r²SCAN predicts that In₄ScBa₃ (No. 123) has a real permittivity ε′ at 633 nm of -6.6 and an ε″(633 nm) of 12.